Computed values

HSE06 defect energies in mass action predicts that a 4H-SiC crystal grown in hydrogen (10^−1 bar, 1900 °C, anion share 1) with Al incorporated at 10^18.85 cm⁻³ (remark: hydrogen from H2 or its compound with the anion, whichever gives it the lower chemical potential) has a log10 of the holes per cm³ of 17.69, a log10 of the compensating charge per cm³ of 14.05 and a supersaturation of -0.878 eV.
HSE (33% exchange) defect energies with mass action predicts that ZnTe doped to 10^19.25 cm⁻³ with arsenic and grown at 1000 °C with the anion chemical potential a fraction 0.5 of the way from the anion-poor to the anion-rich limit has a log10 of the holes per cm³ of 19.25, a log10 of the compensating charge per cm³ of 15.88 and a supersaturation of -0.0815 eV.